Simulation summary

Compound  Space group  Functional  MLIP atomic volume at 300 K with phonon contributions [Å3/atom]
lithium iron arsenate (LiFeAsO4)  C2221  a learned potential, at 300 K with vibrations, on a structure that the potential relaxed and DFT didn't  13.32